{"compound": "InGaZnO₄ (amorphous, low density, 5.24 g/cm³)", "system": "H atom (neighbours Zn at 1.74 Å (which has 4 O); nearest O at 2.22 and 2.39 Å) with the most spin in its sphere at interstitial H (charge 0; as H on metal; nearest metals Zn at 1.7 Å, Zn at 2.3 Å, Zn at 2.9 Å, Ga at 3.1 Å and In at 3.4 Å)", "method": "r2SCAN", "remark": "a learned potential made the glass; this form is never the stable one in HSE06", "A_iso(¹H) [MHz]": 1047, "smallest-magnitude principal value of the ¹H hyperfine tensor [MHz]": 1044, "intermediate-magnitude principal value of the ¹H hyperfine tensor [MHz]": 1047, "¹H A-tensor principal value (largest by absolute value) [MHz]": 1048}